r²SCAN+rVV10 run on amorphous Ta2O5 surface with an OH density of 4.7 nm⁻², methoxo(methyl)bis(methylcyclopentadienyl)hafnium adsorbed, 1.27 nm² cell (remark: one patch of a glass that a learned potential made; the adsorbed molecule has a nearly broken bond; the slab has a lower form) finished: shortest distance from the molecule's O to the surface's Ta = 2.02 Å, shortest distance from the molecule's Hf to the surface's O = 2.19 Å, elongation of the molecule's most stretched Hf-O bond on adsorption = 21 %, net Bader charge of the adsorbed molecule = 0.16 e